[a mean-field microkinetic model on rev-vdW-DF2 (worse than guessing on published processes)] thermal ALD of NiAl on Al-terminated NiAl(100) from Ni(EtCp)2, then Al(CH3CH(CH2)CH3)3, doses: 10 Pa for 2 s then 100 Pa for 10 s, with 5 s purges (remark: this model missed its lab check; the model has no sink for the precursor's carbon, so any that stays limits growth; the cycles deposit an excess of the co-reactant's metal, with solid C favoured; the co-reactant alone keeps depositing its own metal): net Al loading per cycle at T = 400 °C = 60000 atoms/nm², net Ni loading per cycle at T = 400 °C = 0.00 atoms/nm²
[a mean-field microkinetic model on optB88-vdW//rev-vdW-DF2 (worse than guessing on published processes)] three-step thermal ALD of ZrAl3 (ZrBr4 pulse, then Al(CH3)3 pulse, then H2 pulse) on Al-terminated D023-ZrAl3(110), doses: 10 Pa for 2 s then 100 Pa for 10 s then 100 Pa for 10 s, with 5 s purges (remark: this model missed its lab check; saturation is unsure, as dense layers rebuild the surface; no growth of ZrAl3, with solid ZrC favoured; that may be false, as this functional puts deposition too far uphill): net Al loading per cycle at T = 100 °C = 0.054 atoms/nm², net Zr loading per cycle at T = 100 °C = 0.097 atoms/nm², net Al loading per cycle at T = 200 °C = -0.0098 atoms/nm², net Zr loading per cycle at T = 200 °C = 0.00 atoms/nm²